Simulation summary

Calculations on titanium disilicide (space group Fddd) (0.2 at% Si above stoichiometry, a = short axis, b = intermediate axis, c = long axis) with PBEsol + dilute-defect thermodynamics (remark: the same calculation in r2SCAN missed its lab check on diffusion in compounds) yield an effective activation energy at 300 °C of diffusion by the Si vacancy, formation plus migration (along a) of 4.16 eV, an effective activation energy at 300 °C of diffusion by the Ti vacancy, formation plus migration (along a) of 4.48 eV, an effective activation energy at 300 °C of diffusion by the Si interstitial, formation plus migration (along a) of 1.59 eV and an effective activation energy at 300 °C of diffusion by the Ti interstitial, formation plus migration (along a) of 6.91 eV.
With RPBE + dilute-defect thermodynamics, we obtain for rhodium silicide (space group Pnma) (Rh excess of 0.2 at.%) (remark: the same calculation in r2SCAN missed its lab check on diffusion in compounds) an effective activation energy at 300 °C of diffusion by the Si vacancy, formation plus migration (along c) of 2.03 eV and an effective activation energy at 300 °C of diffusion by the Si interstitial, formation plus migration (along c) of 4.65 eV.
Calculations on hafnium monosilicide (space group Pnma) (Si excess of 0.2 at.%) with r²SCAN + dilute-defect thermodynamics (remark: this method missed its lab check on diffusion in compounds) yield an effective activation energy at 300 °C of diffusion by the Si vacancy, formation plus migration (along c) of 7.57 eV, an effective activation energy at 300 °C of diffusion by the Hf antisite-vacancy pair, formation plus migration (along c) of 14.87 eV and an effective activation energy at 300 °C of diffusion by the Si interstitial, formation plus migration (along c) of 4.79 eV.
With PBEsol + dilute-defect thermodynamics, we obtain for tantalum disilicide (space group P6$_{2}$22) (Si excess of 0.2 at.%) (remark: the same calculation in r2SCAN missed its lab check on diffusion in compounds) an effective activation energy at 300 °C of diffusion by the Si vacancy, formation plus migration (along c) of 3.98 eV, an effective activation energy at 300 °C of diffusion by the Ta antisite-vacancy pair, formation plus migration (along c) of 9.63 eV and an effective activation energy at 300 °C of diffusion by the Si interstitial, formation plus migration (along c) of 3.67 eV.
With RPBE + dilute-defect thermodynamics, we obtain for hafnium disilicide (space group Cmcm) (Si excess of 0.2 at.%) (remark: the same calculation in r2SCAN missed its lab check on diffusion in compounds) an effective activation energy at 300 °C of diffusion by the Si vacancy, formation plus migration (along c) of 1.17 eV, an effective activation energy at 300 °C of diffusion by the Hf antisite-vacancy pair, formation plus migration (along c) of 5.88 eV and an effective activation energy at 300 °C of diffusion by the Si interstitial, formation plus migration (along c) of 3.72 eV.
Calculations on scandium monosilicide (space group Cmcm) (Si excess of 0.2 at.%) with r²SCAN + dilute-defect thermodynamics (remark: this method missed its lab check on diffusion in compounds; a lower path may exist) yield an effective activation energy at 300 °C of diffusion by the Si vacancy, formation plus migration (along a) of 7.57 eV, an effective activation energy at 300 °C of diffusion by the Si antisite-vacancy pair, formation plus migration (along a) of 2.13 eV and an effective activation energy at 300 °C of diffusion by the divacancy, formation plus migration (along a) of 5.46 eV.